According to LAK on r2SCAN geometries, an In atom (with a share of the trapped electrons; neighbours O at 2.08, 2.16 and 2.18 Å; nearest metal Ga at 2.69 Å; 3.93 Å from the defect) at interstitial H (charge -1; as a hydroxyl; nearest metals In at 2.4 Å, In at 2.5 Å, In at 2.9 Å, Ga at 2.9 Å and Ga at 3.3 Å) in amorphous oxide with a metal composition of In:Ga:Zn = 3:1:1 (remark: such values missed their lab check, which had only other elements; a learned potential made the glass; metals trap two of the electrons, and in HSE06 such forms are almost never as stable as charge +1) has a quadrupole coupling C_Q of ¹¹⁵In of -294 MHz and a field-gradient asymmetry η of 0.73. At the HSE06 on r2SCAN geometries level, an In atom (bonded to 5 O; to 6 O without the defect; 2.25 Å from the defect) at an O vacancy (charge 0; the missing O was bonded to 3 In; nearest metals In at 1.6 Å, In at 2.0 Å, In at 2.3 Å, In at 3.6 Å and In at 3.6 Å) in amorphous In-Zn oxide (In:Zn = 2:1) (remark: such values missed their lab check, which had only other elements; a learned potential made the glass; it may ionize in a larger cell) shows a quadrupole coupling C_Q of ¹¹⁵In of 187 MHz.